DFT (PBEsol) gives tetragonal Pd7Cu in I4/mmm (on the lattice of Ag7Cu) a C33 of 124.0 GPa, a C44 of 47.21 GPa, a Poisson's ratio (Hill) of 0.345, a longitudinal wave velocity of the polycrystalline aggregate of 3.646 km s⁻¹, a transverse sound velocity vt of the polycrystalline aggregate of 1.774 km s⁻¹ and a Debye temperature from elastic constants of 235.3 K.
DFT (PBEsol) predicts that hexagonal TiCrIr6 in P-6m2 has a C33 of 669.9 GPa, a C44 of 169.2 GPa, a Poisson's ratio (Hill) of 0.257, a longitudinal wave velocity of the polycrystalline aggregate of 5.672 km s⁻¹, a transverse sound velocity vt of the polycrystalline aggregate of 3.243 km s⁻¹ and a Debye temperature from elastic constants of 448.2 K.
vdW-DF-cx predicts that SrCu in P63/mmc has a C33 of 47.23 GPa, a C44 of 5.52 GPa, a Poisson's ratio (Hill) of 0.339, a longitudinal wave velocity of the polycrystalline aggregate of 3.339 km s⁻¹, a transverse sound velocity vt of the polycrystalline aggregate of 1.649 km s⁻¹ and a Debye temperature from elastic constants of 179.0 K.
HSE12 predicts that V2Mn4GeSi in P4/mmm has a C33 of 448.2 GPa, a C44 of 24.24 GPa, a Poisson's ratio (Hill) of 0.399, a longitudinal wave velocity of the polycrystalline aggregate of 6.668 km s⁻¹, a transverse sound velocity vt of the polycrystalline aggregate of 2.739 km s⁻¹ and a Debye temperature from elastic constants of 412.5 K.
DFT (PBEsol) gives Ta4Nb3 in P6/mmm a C33 of 315.9 GPa, a C44 of 31.86 GPa, a Poisson's ratio (Hill) of 0.381, a longitudinal wave velocity of the polycrystalline aggregate of 4.449 km s⁻¹, a transverse sound velocity vt of the polycrystalline aggregate of 1.952 km s⁻¹ and a Debye temperature from elastic constants of 250.2 K.
rev-vdW-DF2 predicts that trigonal Mo2SSe3 in P3m1 has a C33 of 51.66 GPa, a C44 of 17.28 GPa and a Poisson's ratio (Hill) of 0.213.
r2SCAN meta-GGA predicts that Mn3Ir in P63/mmc (at 2 GPa) has a C33 of 644.4 GPa, a C44 of 174.9 GPa, a Poisson's ratio (Hill) of 0.276, a longitudinal wave velocity of the polycrystalline aggregate of 6.583 km s⁻¹, a transverse sound velocity vt of the polycrystalline aggregate of 3.662 km s⁻¹ and a Debye temperature from elastic constants of 540.6 K.
r2SCAN+rVV10 gives rhombohedral hafnium(IV) sulfide (HfS2) in R-3m a C33 of 35.65 GPa, a C44 of 6.43 GPa and a Poisson's ratio (Hill) of 0.249.
DFT (PBEsol) predicts that tetragonal BeNa2GeO4 in I-4 (on the lattice of BeAg2GeO4) has a C33 of 88.71 GPa, a C44 of 66.46 GPa, a Poisson's ratio (Hill) of 0.274, a longitudinal wave velocity of the polycrystalline aggregate of 6.380 km s⁻¹, a transverse sound velocity vt of the polycrystalline aggregate of 3.563 km s⁻¹ and a Debye temperature from elastic constants of 520.9 K.
r2SCAN meta-GGA gives rhombohedral In6GaAs7 in R3 a C33 of 113.9 GPa, a C44 of 27.14 GPa, a Poisson's ratio (Hill) of 0.279, a Vickers hardness (empirical model) of 4.652 GPa, a longitudinal wave velocity of the polycrystalline aggregate of 4.268 km s⁻¹ and a transverse sound velocity vt of the polycrystalline aggregate of 2.363 km s⁻¹.
DFT (PBEsol) predicts that rhombohedral ZnMoO3 in R3c has a C33 of 180.5 GPa, a C44 of 97.75 GPa, a Poisson's ratio (Hill) of 0.343, a longitudinal wave velocity of the polycrystalline aggregate of 6.822 km s⁻¹, a transverse sound velocity vt of the polycrystalline aggregate of 3.332 km s⁻¹ and a Debye temperature from elastic constants of 507.3 K.
DFT (PBEsol) predicts that tetragonal Rb5CuO2Te in P4/mmm (on the lattice of Cs5CuO2Te) has a C33 of 24.22 GPa, a C44 of 5.76 GPa, a Poisson's ratio (Hill) of 0.239, a longitudinal wave velocity of the polycrystalline aggregate of 2.496 km s⁻¹, a transverse sound velocity vt of the polycrystalline aggregate of 1.461 km s⁻¹ and a Debye temperature from elastic constants of 145.5 K.